{"formula": "WS2", "case": "sheet, two layers, turned 180°, S over S", "xc": "rev-vdW-DF2", "interlayer binding energy of the bilayer [J/m^2]": 0.269}